DFT results

1. tetragonal rutile SnO₂, substitutional Nb on the Sn site adjacent to substitutional Ga on the Sn site, charge +1, spin 1/2, about Cs symmetry, nucleus: Sn with 6 O at 2.05 to 2.09 Å, 4.72 Å from the atom with the most spin, mean of 2 alike: HSE06 hybrid DFT (remark: the isotropic part lacks core polarization) principal ¹¹⁹Sn hyperfine coupling constant of smallest magnitude 17.4 MHz, ¹¹⁹Sn hyperfine A-tensor eigenvalue with the second-largest absolute value 20.6 MHz, principal ¹¹⁹Sn hyperfine coupling constant of largest magnitude 20.7 MHz